DFT results

With r2SCAN, we obtain for Na5PuS5 (C2/m) an electron mass (along b) of 26 m_e.